First-principles data

Li4CaSeI4 (P3m1)
functional: HSE06
calculated bandgap energy: 4.39 eV

Cr1 N2 Ta1 (R-3m)
functional: HSE06
calculated bandgap energy: 0.00 eV

Ca2 In2 N4 Sr1 (C2/c)
functional: r²SCAN
calculated bandgap energy: 1.32 eV

Ca1 Li1 Si2 (Pnma)
functional: HSE06
calculated bandgap energy: 0.00 eV

Cu1 K1 S1 (Pnma)
functional: HSE06
calculated bandgap energy: 2.94 eV

S2 Te1 Zn3 (P3₁)
functional: DD-RSH-CAM with spin-orbit coupling
calculated bandgap energy: 2.84 eV

Cd3 P2 S2 Sn1 (P-4m2)
functional: r2SCAN+rVV10
calculated bandgap energy: 0.70 eV

zinc-blende ScP
functional: r2SCAN+rVV10
calculated bandgap energy: 1.88 eV
experiment: ScP (Fm-3m): band gap = 1.1 eV

Cd1 Lu2 N8 O24 (I-4)
functional: HSE06
calculated bandgap energy: 5.47 eV

AlGeSe (P-3m1)
functional: HSE06
calculated bandgap energy: 1.14 eV

OsSbTe (P21)
functional: G0W0 with spin-orbit coupling
calculated bandgap energy: 1.23 eV

Ag2RhSiSe5 (P-1)
functional: r2SCAN+rVV10
calculated bandgap energy: 0.30 eV